DFT results

Q: What does r²SCAN give for Pt at the Co position (site 2 of 2) in Al4CuNiCo2 [Pmm2] (sublattice concentration 1/8)?
A: The density of states within about 0.4 eV of the Fermi level is 0.380 states/eV per atom.

Q: What does r2SCAN+rVV10 give for Sn2AuNi [Pmmn]?
A: The density of states within about 0.2 eV of the Fermi level is 0.396 states/eV per atom.

Q: What does r²SCAN give for the In5AgMg4(1 1 0) surface [P4/mmm] (d_slab = 4.5 Å)?
A: The surface energy is 0.65 J/m2.

Q: What does HSE give for titanite-type CaGe2O5 [C2/c]?
A: The calculated widest gap near the Fermi level is 4.627 eV and the calculated gap between filled and empty levels is 4.627 eV.